Computed values

When the reaction Mo((CH3)3CN)2Cl2(g) → Mo(s) + 2 CH3C(CH2)CH3(g) + N2(g) + 2 HCl(g) is calculated with optB88-vdW//rev-vdW-DF2 (remark: this method missed its lab check, putting depositions too far uphill), the ΔE$_{elec}$ of reaction is 3.11 eV, the free energy of reaction, ΔG$_r$, at 200 °C and a partial pressure of 1 bar for each gas is -0.16 eV, the free energy of reaction, ΔG$_r$, at 300 °C and a partial pressure of 1 bar for each gas is -0.75 eV and the free energy of reaction, ΔG$_r$, at 400 °C and a partial pressure of 1 bar for each gas is -1.35 eV.

We ran rev-vdW-DF2 on the reaction RuF5(g) + 5/2 chd(g) → Ru(s) + 5/2 C6H6(g) + 5 HF(g) (chd: 1,3-cyclohexadiene) (remark: this method missed its lab check, putting depositions too far uphill) and found that its ΔE$_{elec}$ of reaction is -4.87 eV, its free energy of reaction, ΔG$_r$, at 200 °C and a partial pressure of 1 bar for each gas is -7.38 eV, its free energy of reaction, ΔG$_r$, at 300 °C and a partial pressure of 1 bar for each gas is -7.86 eV and its free energy of reaction, ΔG$_r$, at 400 °C and a partial pressure of 1 bar for each gas is -8.36 eV.

We ran optB88-vdW//rev-vdW-DF2 on the reaction Ir(EtCp)(CO)2(g) → Ir(s) + cyclo[C(CHCH3)CHCHCHCH](g) + 2 CO(g) + 1/2 H2(g) (remark: this method missed its lab check, putting depositions too far uphill) and found that its ΔE$_{elec}$ of reaction is 2.28 eV, its free energy of reaction, ΔG$_r$, at 200 °C and a partial pressure of 1 bar for each gas is 0.25 eV, its free energy of reaction, ΔG$_r$, at 300 °C and a partial pressure of 1 bar for each gas is -0.11 eV and its free energy of reaction, ΔG$_r$, at 400 °C and a partial pressure of 1 bar for each gas is -0.48 eV.

When the deposition of solid Rh from Rh(CH$_2$CHCH$_2$)$_3$ vapor and 29/3 equiv of O$_2$ gas with release of 9 CO$_2$, 37/6 H$_2$ and 4/3 H$_2$O as gases is calculated with RPBE//rev-vdW-DF2 (remark: this method missed its lab check, putting depositions too far uphill), the ΔE$_{elec}$ of reaction is -38.97 eV, the free energy of reaction, ΔG$_r$, at 200 °C and a partial pressure of 1 bar for each gas is -42.87 eV, the free energy of reaction, ΔG$_r$, at 300 °C and a partial pressure of 1 bar for each gas is -43.51 eV and the free energy of reaction, ΔG$_r$, at 400 °C and a partial pressure of 1 bar for each gas is -44.17 eV.

When the reaction Ni(PF3)4(g) + 1/3 Si3H8(g) → NiSi(s) + 4 PF3(g) + 4/3 H2(g) is calculated with RPBE//rev-vdW-DF2 (remark: this method missed its lab check, putting depositions too far uphill), the ΔE$_{elec}$ of reaction is 0.45 eV, the free energy of reaction, ΔG$_r$, at 200 °C and a partial pressure of 1 bar for each gas is -2.54 eV, the free energy of reaction, ΔG$_r$, at 300 °C and a partial pressure of 1 bar for each gas is -3.09 eV and the free energy of reaction, ΔG$_r$, at 400 °C and a partial pressure of 1 bar for each gas is -3.64 eV.